Computed values

## Al1 Ru1 [Pm-3m, cubic], 0.2 atomic percent excess ruthenium
r2SCAN + transition-state theory with r2SCAN vibrations results
remark: this method missed its lab check on diffusion in compounds; uses lower magnetic states in which it wasn't relaxed; a lower path may exist
activation energy for net-transport (not tracer) diffusion of Ru at 300 °C: 4.08 eV
lg D of Ru at 100 °C, mass-transport diffusivity rather than tracer diffusivity, D in cm² s⁻¹: -54.9
lg D of Ru at 300 °C, mass-transport diffusivity rather than tracer diffusivity, D in cm² s⁻¹: -35.7
lg D of Ru at 400 °C, mass-transport diffusivity rather than tracer diffusivity, D in cm² s⁻¹: -30.4
Arrhenius prefactor of the net-transport (non-tracer) diffusivity of Ru: 1 cm²/s
activation volume ΔV* of the net-transport diffusion coefficient of Ru (not the tracer coefficient): 1.21 atomic volumes

## Ru2 Si1 [Pnma, orthorhombic], no deviation from stoichiometry
PBEsol + transition-state theory with r2SCAN vibrations results
remark: the same calculation in r2SCAN missed its lab check on diffusion in compounds; a lower path may exist
activation energy for net-transport (not tracer) diffusion of Ru along the a axis at 300 °C: 3.61 eV
log₁₀ of the a-axis Ru diffusivity for net mass transport (not the tracer diffusivity) in cm²/s at 100 °C: -49.7
log₁₀ of the a-axis Ru diffusivity for net mass transport (not the tracer diffusivity) in cm²/s at 300 °C: -32.7
log₁₀ of the a-axis Ru diffusivity for net mass transport (not the tracer diffusivity) in cm²/s at 400 °C: -27.9

## Ru [P63/mmc]
RPBE + transition-state theory with r2SCAN vibrations results
remark: the same calculation in r2SCAN missed its lab check on diffusion in compounds, but not in pure metals
Ea of Ru net-transport diffusivity (not tracer) at 300 °C, ∥ c: 4.91 eV
log₁₀ of the c-axis Ru diffusivity for net mass transport (not the tracer diffusivity) in cm²/s at 100 °C: -65.8
log₁₀ of the c-axis Ru diffusivity for net mass transport (not the tracer diffusivity) in cm²/s at 300 °C: -42.7
log₁₀ of the c-axis Ru diffusivity for net mass transport (not the tracer diffusivity) in cm²/s at 400 °C: -36.3

## Al3 Ru2 [I4/mmm, tetragonal], no deviation from stoichiometry
r2SCAN + transition-state theory with r2SCAN vibrations results
remark: this method missed its lab check on diffusion in compounds; a lower path may exist; uses lower magnetic states in which it wasn't relaxed
Ea of Ru net-transport diffusivity (not tracer) at 300 °C, ∥ c: 6.11 eV
log₁₀ of the c-axis Ru diffusivity for net mass transport (not the tracer diffusivity) in cm²/s at 100 °C: -82.0
log₁₀ of the c-axis Ru diffusivity for net mass transport (not the tracer diffusivity) in cm²/s at 300 °C: -53.4
log₁₀ of the c-axis Ru diffusivity for net mass transport (not the tracer diffusivity) in cm²/s at 400 °C: -45.4
D0,c(Ru), net-transport diffusivity, not tracer: 2 cm²/s
c-axis diffusion activation volume of Ru for net transport, not tracer diffusion: 1.64 atomic volumes